First-principles data

Compound, Space group, System, Theory, Volume [Å3/atom]
Ru2Nb2C3, C2/m, -, PET-OMat-S (machine-learned potential), 12.2
AlIn2N3, #156, -, r2SCAN, 13.8
ordered In0.6Ga0.4P, #123, -, PBEsol, 20.3
In2NSb, #160, -, r2SCAN, 24.1
Al5Rh4Ti, #123, biaxially strained by -0.75% in the (001) plane, PBEsol, 13.6
InGaAs2, Fd-3m, -, r2SCAN, 20.9
Al7N5P2, I-4m2, -, PBEsol, 12.7
half-Heusler TiNiGe, F-43m, -, r2SCAN, 14.8